Calculations on gamma′-Fe<sub>3</sub>PtN with DFT-PBEsol yield a D(E) averaged from about 0.2 eV below to about 0.2 eV above E<sub>F</sub> of 0.851 states/eV per atom, a spin polarization ratio near the Fermi energy of -58.09 % and a largest on-site spin moment of 2.352 Bohr magnetons.

With TM, we obtain for Ir<sub>3</sub>In<sub>2</sub>Al in P4/mmm, no. 123 a D(E) averaged from about 0.2 eV below to about 0.2 eV above E<sub>F</sub> of 0.321 states/eV per atom.

With rSCAN, we obtain for Zr<sub>2</sub>PdAu in Fm-3m, no. 225 a D(E) averaged from about 0.2 eV below to about 0.2 eV above E<sub>F</sub> of 1.137 states/eV per atom and an average Fermi velocity of 4.049 10⁵ m/s.

With WC, we obtain for Hf<sub>2</sub>NbAg in P4/mmm, no. 123 a D(E) averaged from about 0.2 eV below to about 0.2 eV above E<sub>F</sub> of 0.999 states/eV per atom and an average Fermi velocity of 3.712 10⁵ m/s.